## BaWS4 [I41/amd]
GGA-PBEsol results
remark: without LO-TO splitting
highest-frequency Γ mode without LO–TO splitting: 489 cm-1

## YCuZn [C2/m]
HSE06 hybrid DFT results
theoretical band gap Eg: 0.00 eV

## lithium fluorosilicate (Li2SiF6) [P-31m]
r2SCAN meta-GGA results
CBM effective mass: 0.69 m_0

## LiAgTe [Cmme]
HSE06 hybrid DFT results
atomic volume: 27.6 Å3/atom